Simulation summary

Compound; Symmetry; Functional; V/N [Å3/atom]
luzonite-type In3GaAs4; No. 215; HSE06+D3; 25.9